{"formula": "ordered PbZr₀.₅Ti₀.₅O₃", "sg": "R3m, No. 160", "case": "selenium replacing oxygen, on the 9b site with 1 Ti + 1 Zr neighbours at a mean 2.05 Å, in the growth that favours it most, with chemical potentials relative to the elements of -0.32 eV for Se and -1.47 eV for O", "xc": "r²SCAN with HSE06 band edges", "remark": "a lower state may be missing; not checked against measurements", "formation energy at the VBM for charge state +5 [eV]": -2.88, "formation energy at the VBM for charge state +4 [eV]": -1.48, "formation energy at the VBM for charge state +3 [eV]": -0.09, "formation energy at the VBM for charge state +2 [eV]": 1.05, "formation energy at the VBM for charge state +1 [eV]": 2.31, "formation energy at the VBM for charge state 0 [eV]": 3.31}
{"formula": "ceria (CeO2)", "sg": "Fm-3m", "case": "Er on Ce's site, with chemical potentials relative to the elements of 0 eV for Er and 0 eV for Ce", "xc": "r²SCAN with HSE06 band edges", "remark": "the guest's 4f shell is frozen; not checked against measurements", "formation energy at the VBM for charge state +2 [eV]": 0.54, "formation energy at the VBM for charge state +1 [eV]": 1.40, "formation energy at the VBM for charge state -1 [eV]": 3.28, "energy of defect formation with the Fermi level at the gap centre [eV]": 1.47}
{"formula": "ordered Mg₀.₁₂₅Zn₀.₈₇₅Se", "sg": "F-43m, No. 216", "case": "bromine replacing selenium, an ordered alloy, on the 16e site with 3 Zn + 1 Mg neighbours at a mean 2.47 Å, in the growth that favours it most, with chemical potentials relative to the elements of -1.95 eV for Br and -1.7 eV for Se", "xc": "r²SCAN with HSE06 band edges", "remark": "not checked against measurements", "formation energy at the VBM for charge state +1 [eV]": -0.85, "energy of defect formation with the Fermi level at the gap centre [eV]": 0.40}
{"formula": "InAl3P4", "sg": "P-43m", "case": "Ir on In's site, an ordered alloy, in the growth that favours it most, with chemical potentials relative to the elements of -1.21 eV for Ir and -0.12 eV for In", "xc": "r²SCAN with HSE06 band edges", "remark": "not checked against measurements", "formation energy at the VBM for charge state +2 [eV]": 1.63, "formation energy at the VBM for charge state +1 [eV]": 2.07, "formation energy at the VBM for charge state 0 [eV]": 3.13, "formation energy at the VBM for charge state -1 [eV]": 4.61, "formation energy at the VBM for charge state -2 [eV]": 7.04, "energy of defect formation with the Fermi level at the gap centre [eV]": 3.13}
{"formula": "ordered AlSb₀.₁₂₅As₀.₈₇₅", "sg": "F-43m, No. 216", "case": "palladium replacing aluminum, an ordered alloy, on the 16e site with 3 As + 1 Sb neighbours at a mean 2.49 Å, in the growth that favours it most, with chemical potentials relative to the elements of -1.31 eV for Pd and -0.54 eV for Al", "xc": "r²SCAN with HSE06 band edges", "remark": "a lower state may be missing; not checked against measurements", "formation energy at the VBM for charge state 0 [eV]": 2.90, "formation energy at the VBM for charge state -1 [eV]": 3.94, "energy of defect formation with the Fermi level at the gap centre [eV]": 2.90}
{"formula": "GaP", "case": "fluorine replacing phosphorus, in the growth that favours it most, with chemical potentials relative to the elements of -3.88 eV for F and -1.05 eV for P", "xc": "r²SCAN with HSE06 band edges", "remark": "an unsure finite-size correction; not checked against measurements", "formation energy at the VBM for charge state -3 [eV]": 8.65, "formation energy at the VBM for charge state -4 [eV]": 11.32}
{"formula": "Ga7AlAs8", "sg": "F-43m", "case": "Pb on Ga's site, an ordered alloy, on the 4a site with 4 As neighbours at a mean 2.46 Å, in the growth that favours it most, with chemical potentials relative to the elements of -0.18 eV for Pb and -0.9 eV for Ga", "xc": "r²SCAN with HSE06 band edges", "remark": "not checked against measurements", "formation energy at the VBM for charge state +1 [eV]": 0.20, "formation energy at the VBM for charge state 0 [eV]": 1.47, "formation energy at the VBM for charge state -1 [eV]": 3.09, "energy of defect formation with the Fermi level at the gap centre [eV]": 0.94}
{"formula": "bixbyite Y₂O₃", "case": "gold replacing yttrium, on the 24d site with 6 O neighbours at a mean 2.28 Å, with the pure elements as reservoirs", "xc": "HSE06 hybrid DFT", "remark": "a hybrid suits this metal reservoir poorly; not checked against measurements", "formation energy at the VBM for charge state -4 [eV]": 26.37}
{"formula": "antimonselite (Sb₂Se₃)", "case": "tantalum in an interstitial position, in the growth that favours it most, with chemical potentials relative to the elements of -1.85 eV for Ta", "xc": "r²SCAN+rVV10 with HSE06 band edges", "remark": "a lower state may be missing; the guest may have taken a host atom's site; not checked against measurements", "formation energy at the VBM for charge state +2 [eV]": 0.60}
{"formula": "As₂Se₃", "sg": "C2/m, No. 12", "case": "silver replacing arsenic, on the 4i site with 6 Se neighbours at a mean 2.68 Å, in the growth that favours it most, with chemical potentials relative to the elements of -0.26 eV for Ag and -0.31 eV for As", "xc": "r²SCAN+rVV10 with HSE06 band edges", "remark": "not checked against measurements", "formation energy at the VBM for charge state 0 [eV]": 1.02, "formation energy at the VBM for charge state -1 [eV]": 1.26, "formation energy at the VBM for charge state -2 [eV]": 1.54, "formation energy at the VBM for charge state -4 [eV]": 3.40, "energy of defect formation with the Fermi level at the gap centre [eV]": 0.48}
{"formula": "ordered AlSb₀.₇₅As₀.₂₅", "sg": "P-43m, No. 215", "case": "gadolinium replacing aluminum, an ordered alloy, in the growth that favours it most, with chemical potentials relative to the elements of -2.43 eV for Gd and 0 eV for Al", "xc": "r²SCAN+rVV10 with HSE06 band edges", "remark": "the defect may not keep this charge in a larger cell; the guest's 4f shell is frozen; not checked against measurements", "formation energy at the VBM for charge state +2 [eV]": 3.01, "formation energy at the VBM for charge state -1 [eV]": 4.09}
{"formula": "ferroelectric LiTaO₃", "sg": "R3c, No. 161", "case": "phosphorus replacing tantalum, in the growth that favours it most, with chemical potentials relative to the elements of -0.16 eV for P and -1.93 eV for Ta", "xc": "r²SCAN with HSE06 band edges", "remark": "not checked against measurements", "formation energy at the VBM for charge state +4 [eV]": -3.43, "formation energy at the VBM for charge state +3 [eV]": -1.67, "formation energy at the VBM for charge state +2 [eV]": -0.27, "formation energy at the VBM for charge state +1 [eV]": 1.63, "formation energy at the VBM for charge state 0 [eV]": 3.20, "formation energy at the VBM for charge state -1 [eV]": 7.60}
{"formula": "zinc-blende BP", "sg": "F-43m", "case": "interstitial Cr, in the growth that favours it most, with chemical potentials relative to the elements of -0.51 eV for Cr", "xc": "r²SCAN with HSE06 band edges", "remark": "a lower state may be missing; the defect may not keep this charge in a larger cell; an unsure finite-size correction; not checked against measurements", "formation energy at the VBM for charge state +3 [eV]": 4.40}
{"formula": "tetragonal PbTiO3", "sg": "P4mm", "case": "Se on O's site, on the 1b site with 1 Ti neighbours at a mean 1.76 Å, in the growth that favours it most, with chemical potentials relative to the elements of -0.06 eV for Se and -1.41 eV for O", "xc": "r²SCAN with HSE06 band edges", "remark": "not checked against measurements", "formation energy at the VBM for charge state +4 [eV]": 0.72, "formation energy at the VBM for charge state +3 [eV]": 1.18, "formation energy at the VBM for charge state +2 [eV]": 1.49, "formation energy at the VBM for charge state +1 [eV]": 1.98, "formation energy at the VBM for charge state 0 [eV]": 2.68, "energy of defect formation with the Fermi level at the gap centre [eV]": 2.68}
{"formula": "ordered Hf₀.₅Zr₀.₅O₂", "sg": "Cmmm, No. 65", "case": "beryllium replacing zirconium, in the growth that favours it most, with chemical potentials relative to the elements of -4.85 eV for Be and -9.04 eV for Zr", "xc": "r²SCAN with HSE06 band edges + a polaron self-interaction correction", "remark": "the host itself is unstable; the chemical potentials are unsure; not checked against measurements", "formation energy at the VBM for charge state -1 [eV]": 5.73}
{"formula": "rhombohedral Sb2Te3", "sg": "R-3m", "case": "Ba on Sb's site, in the growth that favours it most, with chemical potentials relative to the elements of -4 eV for Ba and 0 eV for Sb", "xc": "r²SCAN+rVV10 with HSE06 band edges + a hydrogenic model with r²SCAN's band mass", "remark": "an unsure finite-size correction; not checked against measurements", "formation energy at the VBM for charge state 0 [eV]": 1.10}
{"formula": "HfO₂", "sg": "Pca2₁, No. 29", "case": "cobalt in an interstitial position, in the growth that favours it most, with chemical potentials relative to the elements of 0 eV for Co", "xc": "r²SCAN with HSE06 band edges", "remark": "a lower state may be missing; not checked against measurements", "formation energy at the VBM for charge state -2 [eV]": 14.33}
{"formula": "Dy2O3", "sg": "Ia-3", "case": "interstitial Pt, in the growth that favours it most, with chemical potentials relative to the elements of 0 eV for Pt", "xc": "r²SCAN with HSE06 band edges", "remark": "a lower state may be missing; an unsure finite-size correction; the guest's 4f shell is frozen; not checked against measurements", "formation energy at the VBM for charge state +4 [eV]": -3.97, "formation energy at the VBM for charge state +3 [eV]": -2.55}
{"formula": "rhombohedral BaTiO₃", "case": "manganese replacing titanium, with the pure elements as reservoirs", "xc": "HSE06 hybrid DFT", "remark": "not converged with the cell's size; a hybrid suits this metal reservoir poorly; not checked against measurements", "formation energy at the VBM for charge state +3 [eV]": 3.53}
{"formula": "α-GeSe", "sg": "Pnma", "case": "Pd on Ge's site, in the growth that favours it most, with chemical potentials relative to the elements of -0.91 eV for Pd and 0 eV for Ge", "xc": "r²SCAN+rVV10 with HSE06 band edges", "remark": "the defect may not keep this charge in a larger cell; not checked against measurements", "formation energy at the VBM for charge state +2 [eV]": 2.37, "formation energy at the VBM for charge state +1 [eV]": 1.81}
{"formula": "ZnTe", "case": "arsenic in an interstitial position, in the growth that favours it most, with chemical potentials relative to the elements of 0 eV for As", "xc": "r²SCAN+rVV10 with HSE06 band edges + a polaron self-interaction correction", "remark": "a lower state may be missing; not checked against measurements", "formation energy at the VBM for charge state 0 [eV]": 3.06, "energy of defect formation with the Fermi level at the gap centre [eV]": 3.06}
{"formula": "inverse spinel Zn₂SnO₄", "sg": "P4₁22, No. 91", "case": "silicon replacing tin, in the growth that favours it most, with chemical potentials relative to the elements of -7.09 eV for Si and -3.41 eV for Sn", "xc": "r²SCAN with HSE06 band edges", "remark": "not checked against measurements", "formation energy at the VBM for charge state 0 [eV]": 1.16, "energy of defect formation with the Fermi level at the gap centre [eV]": 1.16}
{"formula": "Al₇BN₈", "sg": "Cm, No. 8", "case": "chlorine in an interstitial position, an ordered alloy, with the pure elements as reservoirs", "xc": "HSE06 hybrid DFT", "remark": "a lower state may be missing; not checked against measurements", "formation energy at the VBM for charge state -3 [eV]": 16.10}
{"formula": "ScAl7N8", "sg": "Cm", "case": "Re on Al's site, an ordered alloy, on the 2a site with 4 N neighbours at a mean 1.91 Å, in the growth that favours it most, with chemical potentials relative to the elements of 0 eV for Re and -2.23 eV for Al", "xc": "r²SCAN with HSE06 band edges", "remark": "the host itself is unstable; the chemical potentials are unsure; not checked against measurements", "formation energy at the VBM for charge state +2 [eV]": -1.45, "formation energy at the VBM for charge state +1 [eV]": 0.97, "formation energy at the VBM for charge state 0 [eV]": 4.34, "formation energy at the VBM for charge state -1 [eV]": 8.31, "formation energy at the VBM for charge state -2 [eV]": 13.02, "energy of defect formation with the Fermi level at the gap centre [eV]": 3.65}
{"formula": "rhombohedral YOF", "sg": "R-3m, No. 166", "case": "nickel replacing yttrium, with the pure elements as reservoirs", "xc": "HSE06 hybrid DFT", "remark": "a hybrid suits this metal reservoir poorly; not checked against measurements", "formation energy at the VBM for charge state -2 [eV]": 15.21}
{"formula": "fluorite CaF₂", "case": "cobalt in an interstitial position, in the growth that favours it most, with chemical potentials relative to the elements of 0 eV for Co", "xc": "r²SCAN with HSE06 band edges", "remark": "a lower state may be missing; an unsure finite-size correction; not checked against measurements", "formation energy at the VBM for charge state +3 [eV]": -7.19, "formation energy at the VBM for charge state +2 [eV]": -6.59, "formation energy at the VBM for charge state -3 [eV]": 32.77, "energy of defect formation with the Fermi level at the gap centre [eV]": 2.86}
{"formula": "Mg3CdTe4", "sg": "P-43m", "case": "K on Cd's site, an ordered alloy, in the growth that favours it most, with chemical potentials relative to the elements of -2.04 eV for K and -0.94 eV for Cd", "xc": "r²SCAN+rVV10 with HSE06 band edges", "remark": "not converged with the cell's size; not checked against measurements", "formation energy at the VBM for charge state -1 [eV]": 2.67, "energy of defect formation with the Fermi level at the gap centre [eV]": 1.30}
{"formula": "YAl₃N₄", "sg": "Cm, No. 8", "case": "potassium replacing aluminum, an ordered alloy, on the 2a site with 4 N neighbours at a mean 1.95 Å, in the growth that favours it most, with chemical potentials relative to the elements of 0 eV for K and -2.23 eV for Al", "xc": "r²SCAN with HSE06 band edges", "remark": "a lower state may be missing; the host itself is unstable; the chemical potentials are unsure; not checked against measurements", "formation energy at the VBM for charge state 0 [eV]": 4.74}
{"formula": "hafnon (HfSiO₄)", "case": "platinum replacing hafnium, in the growth that favours it most, with chemical potentials relative to the elements of 0 eV for Pt and -9.45 eV for Hf", "xc": "r²SCAN with HSE06 band edges + a polaron self-interaction correction", "remark": "not checked against measurements", "formation energy at the VBM for charge state +1 [eV]": 2.56}
{"formula": "zircon-type ZrSiO₄", "case": "erbium replacing silicon, in the growth that favours it most, with chemical potentials relative to the elements of -8.2 eV for Er and -7.11 eV for Si", "xc": "r²SCAN with HSE06 band edges", "remark": "not converged with the cell's size; the guest's 4f shell is frozen; not checked against measurements", "formation energy at the VBM for charge state +3 [eV]": 2.37, "formation energy at the VBM for charge state +2 [eV]": 2.77, "formation energy at the VBM for charge state -1 [eV]": 7.27, "energy of defect formation with the Fermi level at the gap centre [eV]": 4.05}
{"formula": "ZnInGaO₄", "sg": "R3m, No. 160", "case": "platinum replacing zinc, in the growth that favours it most, with chemical potentials relative to the elements of 0 eV for Pt and -2.03 eV for Zn", "xc": "r²SCAN with HSE06 band edges", "remark": "an unsure finite-size correction; not checked against measurements", "formation energy at the VBM for charge state +3 [eV]": -1.53}
{"formula": "wurtzite CdS", "sg": "P63mc", "case": "Re on Cd's site, with chemical potentials relative to the elements of 0 eV for Re and 0 eV for Cd", "xc": "r²SCAN+rVV10 with HSE06 band edges", "remark": "an unsure finite-size correction; not checked against measurements", "formation energy at the VBM for charge state +4 [eV]": 1.55, "formation energy at the VBM for charge state +3 [eV]": 0.89}